Calculated properties

formula; symmetry; method; result
Ti3TaMo8; Immm; r2SCAN; "Vzz at the Ta nucleus -1.96 ×10²¹ V/m²; ηQ(Ta) 0.24; Ta quadrupolar coupling constant CQ (absolute value) 150 MHz; highest zero-field quadrupole resonance frequency of the Ta nuclei 31.9 MHz"
ScHf2Ni4Ge2Si2; Immm; r2SCAN; "nearest-neighbour bond length d(Ni–Si) 2.34 angstrom; nearest-neighbour bond length d(Ni–Ge) 2.41 angstrom; nearest-neighbour bond length d(Sc–Ge) 2.72 angstrom; nearest-neighbour bond length d(Hf–Ni) 2.74 angstrom"
Ba2NBr; R-3m; HSE06; computed energy band gap 1.9 eV
Zr6MoRh; I4/mmm; r2SCAN; density of electronic states at εF 1.03 per eV per atom
LiTlBr4; I-4; r²SCAN+rVV10; "thallium 6s occupation number per atom 1.1; centroid of the occupied Tl 6s PDOS (E_VBM = 0) -5.65 eV; thallium 6p occupation number per atom 1.4; bromine 4p occupation number per atom 5.4; centroid of the occupied Br 4p PDOS (E_VBM = 0) -1.18 eV"
PbMgMn2F8; Cmmm; r²SCAN+U; "⟨q_Bader⟩(Pb) 1.62 e; ⟨q_Bader⟩(Mg) 1.80 e; ⟨q_Bader⟩(Mn) 1.66 e; ⟨q_Bader⟩(F) -0.84 e"
Hg2TeSe; R3m; r²SCAN+rVV10; computed energy band gap 0.0 eV
CaMgCo2F8; Cmmm; r²SCAN+U; "11 component of the elastic stiffness tensor in Voigt notation 194 GPa; 12 component of the elastic stiffness tensor in Voigt notation 18.8 GPa; 13 component of the elastic stiffness tensor in Voigt notation 84.2 GPa; 22 component of the elastic stiffness tensor in Voigt notation 187 GPa; 23 component of the elastic stiffness tensor in Voigt notation 61.8 GPa; 33 component of the elastic stiffness tensor in Voigt notation 191 GPa"
Ir2CuGa; Fm-3m; r2SCAN; "iridium 5d occupation number per atom 8.1; occupied Ir 5d band center relative to the Fermi level -2.74 eV; copper 3d occupation number per atom 9.6; occupied Cu 3d band center relative to the Fermi level -2.73 eV; gallium 4s occupation number per atom 1.2; occupied Ga 4s band center relative to the Fermi level -7.68 eV"
Zr5Ga2Sn2; Cmce; r2SCAN; "real permittivity ε′ at 633 nm 3.8; ε2 at 633 nm 16"
NiCr2GeO6; R3; r²SCAN+U; "Ge quadrupolar coupling constant CQ (absolute value) 8.60 MHz; highest zero-field quadrupole resonance frequency of the Ge nuclei 1.43 MHz"
TiVN2; P4/mmm; r2SCAN; "average atomic basin volume of titanium from Bader analysis 7.5 Å3; average atomic basin volume of vanadium from Bader analysis 7.9 Å3; average atomic basin volume of nitrogen from Bader analysis 10.9 Å3"
K2Os(NO)(NO2)2Cl3; P2_1/m; HSE06; "computed minimum vertical gap between the valence and conduction bands 3.77 eV; computed band gap with SOC 3.60 eV; computed lowest direct bandgap including spin-orbit interaction 3.69 eV"
V3P6O20; C2221; r²SCAN+U; heat of formation -2.5 eV/atom
K5Cd3F12; P-62m; r2SCAN; "ρλ product along the least favorable axis 331 ×10⁻¹⁶ Ω m²; degree of spin polarization of the current -100 %"
Mg3Au4Al; P4/mmm; r2SCAN; "plasma energy 8.08 eV; Fermi-surface rms average of vF 12.9 ×10⁵ m/s; bulk resistivity × electron mean free path 9.94 ×10⁻¹⁶ Ω m²; minimum plasma frequency 7.83 eV; maximum Drude plasma frequency 8.20 eV; ρλ product along the best axis 9.65 ×10⁻¹⁶ Ω m²"
CsY(SeO3)Cl2; P2_1/c; r²SCAN+rVV10; heat of formation -2.3 eV/atom
Er5Pd2In4; Pbam; r2SCAN; "Vzz at the Pd nucleus 11.5 ×10²¹ V/m²; ηQ(Pd) 0.41; Pd quadrupolar coupling constant CQ (absolute value) 184 MHz; highest zero-field quadrupole resonance frequency of the Pd nuclei 53.4 MHz"
Y3Ag4Ga4; Immm; r2SCAN; "reflectivity at 450 nm 40 %; reflectivity at 550 nm 45 %; reflectivity at 633 nm 54 %; reflectivity at 650 nm 56 %"
V4W3Mo4; I4/mmm; r2SCAN; "reflectivity at 450 nm 57 %; reflectivity at 550 nm 57 %; reflectivity at 633 nm 59 %; reflectivity at 650 nm 60 %"
YAgAuZn; F-43m; r2SCAN; "interband part of Im ε(ω) at a photon energy of 0.5 eV 83; interband part of Im ε(ω) at a photon energy of 0.75 eV 54; interband part of Im ε(ω) at a photon energy of 1 eV 33; interband part of Im ε(ω) at a photon energy of 1.25 eV 20; interband part of Im ε(ω) at a photon energy of 1.5 eV 13; interband part of Im ε(ω) at a photon energy of 2 eV 7.3"
Ti3Au2Al; P4/mmm; r2SCAN; "saturation magnetization 0.096 T; P(EF) 12 %"
Li2MgZnCl6; R3; r²SCAN + SOC; r2SCAN Eg w/ SOC 4.84 eV
Sc12Co6Zn; Im-3; r2SCAN; "closest Co–Co contact distance 2.15 angstrom; nearest-neighbour bond length d(Sc–Co) 2.48 angstrom; nearest-neighbour bond length d(Sc–Zn) 3.15 angstrom"